Computed values

Q: What does r²SCAN+U give for O8 Pu1 Rh1 Sc2 (space group Cmmm)?
A: The average Bader charge of Sc is 2.13 e, the average Bader charge of Rh is 1.74 e, the average Bader charge of Pu is 2.69 e and the average Bader charge of O is -1.09 e.

Q: What does r²SCAN+U give for Cl6 Hg1 In2 Np1 (space group R3)?
A: The average Bader charge of Hg is 0.02 e, the average Bader charge of In is 0.83 e, the average Bader charge of Np is 2.34 e and the average Bader charge of Cl is -0.67 e.

Task: estimate the r²SCAN+U result for Mg1 Mn1 O6 Sb1 (space group P-31c).
Answer: average Bader charge of Mg 1.78 e, average Bader charge of Mn 2.04 e, average Bader charge of Sb 3.06 e and average Bader charge of O -1.15 e

Task: estimate the r²SCAN+rVV10 result for C₁₄H₁₀O₆U (space group C2/m).
Answer: average Bader charge of U 3.11 e, average Bader charge of H 0.07 e, average Bader charge of C 0.22 e and average Bader charge of O -1.14 e

Task: estimate the r²SCAN+U result for BaSr3Co4O12 (space group P1).
Answer: average Bader charge of Ba 1.63 e, average Bader charge of Sr 1.67 e, average Bader charge of Co 1.61 e and average Bader charge of O -1.09 e

Task: estimate the r²SCAN+rVV10 result for Ag4 Ba2 Sb3 Sn1 (space group P-4m2).
Answer: average Bader charge of Ba 1.31 e, average Bader charge of Ag -0.27 e, average Bader charge of Sn 0.02 e and average Bader charge of Sb -0.53 e

Task: estimate the r2SCAN result for KCo5S8 (space group C2/m).
Answer: average Bader charge of K 0.83 e, average Bader charge of Co 0.80 e and average Bader charge of S -0.60 e

Task: estimate the r2SCAN result for Ir1 Ni1 Rh1 W1 (space group I-4m2).
Answer: average Bader charge of W 1.16 e, average Bader charge of Ni 0.02 e, average Bader charge of Rh -0.40 e and average Bader charge of Ir -0.78 e

Task: estimate the r²SCAN+rVV10 result for La6 P2 Pt1 S3 (space group C2/m).
Answer: average Bader charge of La 1.64 e, average Bader charge of Pt -1.75 e, average Bader charge of P -1.82 e and average Bader charge of S -1.48 e

Task: estimate the r2SCAN result for Sr4Nb3O10(PO4) (space group P1).
Answer: average Bader charge of Sr 1.67 e, average Bader charge of Nb 2.82 e, average Bader charge of P 3.86 e and average Bader charge of O -1.36 e

Q: What does r2SCAN give for Ag1 B1 F5 (space group P4/n)?
A: The average Bader charge of Ag is 1.36 e, the average Bader charge of B is 2.52 e and the average Bader charge of F is -0.78 e.

Q: What does r2SCAN give for PtInGa3 (space group P21/m)?
A: The average Bader charge of Pt is -1.34 e, the average Bader charge of In is 0.37 e and the average Bader charge of Ga is 0.33 e.

Task: estimate the r2SCAN result for In1 Ir1 Ru1 Y2 (space group Imm2).
Answer: average Bader charge of Y 1.65 e, average Bader charge of Ru -1.36 e, average Bader charge of Ir -1.82 e and average Bader charge of In -0.13 e

Task: estimate the r²SCAN+rVV10 result for Ge1 K1 Nd1 S4 (space group P2₁).
Answer: average Bader charge of K 0.85 e, average Bader charge of Nd 1.99 e, average Bader charge of Ge 1.40 e and average Bader charge of S -1.06 e

Task: estimate the r²SCAN+rVV10 result for C₁₂H₁₁NO₃ (space group P-1).
Answer: average Bader charge of C 0.29 e, average Bader charge of H 0.13 e, average Bader charge of O -1.22 e and average Bader charge of N -1.30 e

Task: estimate the r2SCAN result for Ba2 In3 Pd1 Pt4 (space group P-4m2).
Answer: average Bader charge of Ba 1.33 e, average Bader charge of Pd -0.28 e, average Bader charge of Pt -1.03 e and average Bader charge of In 0.58 e

Task: estimate the r2SCAN result for Ba2 Hf1 O6 Zr1 (space group Fm-3m).
Answer: average Bader charge of Ba 1.58 e, average Bader charge of Hf 2.68 e, average Bader charge of Zr 2.65 e and average Bader charge of O -1.41 e

Q: What does r2SCAN give for Mn3 P2 Sc1 (space group C2/m)?
A: The average Bader charge of Sc is 1.60 e, the average Bader charge of Mn is 0.39 e and the average Bader charge of P is -1.38 e.

Q: What does r2SCAN give for Cs2KMg2H7 (space group I4/mmm)?
A: The average Bader charge of Cs is 0.74 e, the average Bader charge of K is 0.80 e, the average Bader charge of Mg is 1.65 e and the average Bader charge of H is -0.80 e.

Q: What does r2SCAN give for Ag1 Ba1 F6 Y1 (space group P-31c)?
A: The average Bader charge of Ag is 0.77 e, the average Bader charge of Ba is 1.76 e, the average Bader charge of Y is 2.38 e and the average Bader charge of F is -0.82 e.

Task: estimate the r2SCAN result for Al8 Cr4 Si3 (space group P-1).
Answer: average Bader charge of Cr -0.90 e, average Bader charge of Al 0.78 e and average Bader charge of Si -0.88 e

Q: What does r2SCAN give for Ni15 Ru2 Y2 (space group R-3m)?
A: The average Bader charge of Y is 1.76 e, the average Bader charge of Ni is -0.21 e and the average Bader charge of Ru is -0.16 e.

Q: What does r²SCAN+U give for Br5 Ce4 Re1 (space group C2/m)?
A: The average Bader charge of Ce is 1.46 e, the average Bader charge of Re is -2.06 e and the average Bader charge of Br is -0.75 e.

Task: estimate the r2SCAN result for Cu1 Pd7 (space group Fm-3m).
Answer: average Bader charge of Pd -0.05 e and average Bader charge of Cu 0.32 e